Computed values

[DFT (PBEsol)] trigonal ordered Ta₀.₃₇₅Nb₀.₆₂₅N (space group P3m1, no. 156), -0.8% biaxial strain in the (0001) plane: electronic DOS in a window of about ±0.4 eV centered on the Fermi energy = 0.100 states/eV per atom, strain energy per atom = 3.577 meV per atom, average in-plane stress (tensile positive) = -6.540 GPa